Simulation summary

[r2SCAN+D3(BJ)] LuSe5 in #63, -3% biaxial strain parallel to (010): electronic DOS in a window of about ±0.4 eV centered on the Fermi energy = 0.373 states/eV per atom, energy relative to the unstrained structure = 19.01 meV per atom, mean in-plane stress σ∥ (positive = tensile) = -4.023 GPa
[DFT (LDA)] Ni3CoMgO8 in #166, +3% biaxial strain parallel to (11-20): electronic DOS in a window of about ±0.4 eV centered on the Fermi energy = 0.689 states/eV per atom
[OFR2] Ga3NAs2 in #156, in the Ga3NP2 lattice: electronic DOS in a window of about ±0.4 eV centered on the Fermi energy = 0.075 states/eV per atom
[DFT-PBEsol] Ni5AgCu4In2 in Cm: electronic DOS in a window of about ±0.4 eV centered on the Fermi energy = 0.547 states/eV per atom